First-principles data

We ran r2SCAN+rVV10 on rescaled rev-vdW-DF2 geometries on subsurface O interstitial in Pd(100) (1.6 O atoms/nm², lowest-energy site 2.15–4.3 Å below the surface) (remark: the same calculation in rev-vdW-DF2 missed its lab check on pure metals) and found that its E_abs (O reference: H₂O(g) − H₂(g), exothermic if < 0) is 2.76 eV and its energy referenced to oxygen adsorbed on the surface is 1.83 eV. When subsurface C interstitial in Rh(100) (1.7 C atoms/nm², lowest-energy site 2.15–4.3 Å below the surface) is calculated with rev-vdW-DF2 (remark: this method missed its lab check on pure metals), the energy of absorption of carbon with respect to gaseous CH₄ minus 2 H₂ (negative when exothermic) is 1.97 eV and the energy referenced to carbon adsorbed on the surface is 1.38 eV.